Computed values

formula, method, shortest nearest-neighbour distance across the interface [angstrom], interface dipole potential [eV]
L10 MnPt(110) on a trigonal Se(101̄0) substrate, r²SCAN+rVV10, 2.38, -0.26
tetragonal Nb₃B₂(110) on a stannite Ag₂ZnSnS₄(103) substrate, r²SCAN+rVV10, 2.37, -0.79
trigonal Sb₂Te(0001) on a hexagonal CuAlO₂(101̄0) substrate, r²SCAN+rVV10, 2.66, 0.02
trigonal HfTe₂(0001) on an orthorhombic Cs₂S₃(110) substrate, r²SCAN+rVV10, 3.53, 1.42